DFT results

Calculations on tris(dimethylamino)silane adsorbed on a full inhibitor layer of (dimethylamino)trimethylsilane (bound by SiMe3(NMe2) + H* → SiC3H9* + C2H7N; 2.8 per nm²) on amorphous SiO2 with 4.1 OH per nm² (1.45 nm² cell) with ωB97M-V//r2SCAN+rVV10 (remark: not checked against measurements; one patch of a glass that a learned potential made; the slab has a lower form) yield a molecular adsorption energy (negative if bound) of -0.73 eV.